Computed values

r2SCAN ΔSCF on r2SCAN+rVV10 geometries predicts that a Si atom (bonded to 3 H and N; one of 3 alike) of intact adsorbed trisilylamine on bare β-Si3N4(0001) (coverage 0.67 per nm²) (remark: its lab check passed, but had no case like this; the surface is metastable, as it has a lower form; at best metastable, as a reacted form is lower) has an EB(Si 2p3/2) (adsorbate-free surface E_vac = 0, calibrated to one experimental line) of 107.71 eV, an EB(Si 2p3/2) − EB(substrate Si 2p3/2) of 0.90 eV, a Si 2p3/2 XPS shift due to initial-state effects, measured from the substrate's own peak of 0.98 eV and a final-state contribution to the Si 2p3/2 core-level shift relative to the substrate peak of -0.08 eV.